Calculated properties

hexagonal Ti6MoSb2 (space group P-62m)
functional: r2SCAN
distance between the nearest titanium and molybdenum atoms: 2.52 angstrom
distance between the nearest titanium and antimony atoms: 2.82 angstrom